First-principles data

At the DFT-r2SCAN level, Nb3V2Ge [P42/mmc] shows a cell volume per atom of 16.1 A^3/atom.
At the DFT-r2SCAN level, V4Si [Cmmm] shows a mass per unit volume of 5.92 g/cm^3, a formation energy ΔE_cp relative to the most competing phases of 49 meV atom⁻¹, a cohesive energy of 5.04 eV per atom and a total density of states (TDOS) at E_F of 1.08 per eV per atom.